DFT results

When LaB4C4 (P-6m2) is calculated with DFT-PBEsol, the formation enthalpy is -0.07 eV/atom.
We ran MACE-MPA-0 (machine-learned potential) on Ru3CuAl6 (Amm2) and found that its lowest zone-centre optic mode frequency (negative when imaginary) is 74.76 cm-1.
When the (10-10) surface of Sc4Zn3Si (R-3m) (6.7 Å film) is calculated with r2SCAN+D3(BJ), the vacuum work function is 3.56 eV.
When an isolated sheet of RuInI6 (C2) (1 layer) is calculated with HSE06+D3(BJ), the largest single-site spin moment (m_max) is 0.897 Bohr magnetons.
When an As dopant on a Si site (AsSi) in zircon-type ZrSiO4 (1 in 6) is calculated with DFT-r2SCAN, the cell length a is 6.651 Å, the c is 6.084 Å, the average nearest-neighbor distance at the 4-coordinate dopant site is 1.795 Å and the lattice volume change on a per-atom basis is 2.311 %.
We ran DFT-PBEsol on a thin (110)-oriented layer of ScPt2In (about 9 Å thick, with Ga for the outermost In) and found that its average nearest-neighbor distance is 2.684 Å, its height difference Δz between the highest and lowest atoms is 6.851 Å and its nearest-neighbour distance from a substitution site to the rest of the slab is 2.690 Å.
We ran DFT (LDA) on an YOs2Si2(100) slab (I4/mmm) (8.2 Å film) and found that its N(E) within ~0.2 eV of EF is 0.854 states/eV per atom.
We ran PET-OMat-S (machine-learned potential) on CuHg2AlTe3Se (Pc) and found that its average volume per atom is 30.6 Å3/atom.
When a RuAl3(100) slab (P42/mnm) (9.7 Å film) is calculated with DFT-PBEsol, the vacuum work function is 4.15 eV.
We ran DFT-PBEsol on KVSe2 (P63/mmc) and found that its average volume per atom is 20.7 Å3/atom.
We ran WC on SnCdHg2Se4 (I-42m) and found that its mh* (harmonic average over directions) is 0.708 mₑ.
We ran DFT (LDA) on a N dopant on an O site (NO) in molybdenum oxide tetrachloride (I4) (1 in 4) and found that its total magnetization of the cell is 1 Bohr magnetons and its largest single-site spin moment (m_max) is 0.204 Bohr magnetons.
We ran SevenNet-l3i5 (machine-learned potential) on the (10-10) surface of MgLaPd2Ge2 (P-3m1) (3.7 Å film) and found that its E_surf is 1.14 J/m2.
When the (100) surface of Ga6PAs5 (C2) (11.9 Å film) is calculated with PBEsol+D3(BJ), the E_vac − E_CBM is 4.09 eV.
We ran BEEF-vdW on TaNb2As (I-4) and found that its calculated electronic band gap is 0.00 eV.
When a famatinite-type InGa3N4(100) slab (4.6 Å film) is calculated with DFT-PBEsol, the valence band maximum below the vacuum level is 4.67 eV.
We ran DFT-r2SCAN on an Y4Pd2Ag(10-11) slab (R-3m) (8.4 Å film) and found that its N(E) within ~0.2 eV of EF is 0.857 states/eV per atom.
We ran DFT-r2SCAN on a UIr3(111) slab (Pm-3m) (11.6 Å film) and found that its average nearest-neighbor distance is 2.770 Å, its vertical distance between the film's topmost and bottommost nuclei is 9.533 Å and its min. internuclear distance is 2.702 Å.
When the (11-20) surface of In5N4P (R3m) (7.2 Å film) is calculated with DFT-PBEsol, the E_surf is 0.97 J/m2.
We ran r2SCAN+rVV10 on the (110) surface of Fe6CoPt2Ni (P4mm) (7.7 Å film) and found that its N(E) within ~0.2 eV of EF is 0.622 states/eV per atom, its spin polarization around the Fermi energy is -56.20 % and its largest single-site spin moment (m_max) is 3.424 Bohr magnetons.
When a Zr dopant on a Sc site (ZrSc) (site 2 of 2) in LaYSc6 (P-6m2) (16.7% Zr) is calculated with HLE17, the N(E) within ~0.4 eV of EF is 1.851 states/eV per atom.
When a neutral O-site vacancy (VO) (site 3 of 5) in Cd5B3O9Cl (Cm) (36-atom cell, from the pure elements) is calculated with DFT-r2SCAN, the E_f is 4.96 eV.
When an Y5Pd4In(101) slab (P4/mmm) (6.9 Å film) is calculated with DFT-HSE06, the vacuum work function is 3.84 eV.
We ran revTPSS on a germanium(IV) oxide(100) slab (Pnma) (9.7 Å film) (remark: doubtful: it includes the strain energy of another functional's geometry) and found that its E_surf is 1.08 J/m2.